DFT results

| formula | symmetry | system | theory | Bader charge of P [e] | Bader volume of P [Å³] |
|---|---|---|---|---|---|
| orthorhombic molybdenum mononitride | Pnma, No. 62 | Pᵢ defect, another low site, P takes a site of N and pushes that atom out, P next to 6 Mo and 7 N, host N displaced off the lattice sites, 0.07 Å from the nearest ideal N site | r²SCAN | -0.91 | 13.4 |
| trigonal Al₃Ni₂ | P-3m1, No. 164 | Pᵢ defect, most stable site, P takes a site of Al and pushes that atom out, P next to 6 Ni and 4 Al, host Al displaced off the lattice sites | r²SCAN | -0.72 | 15.6 |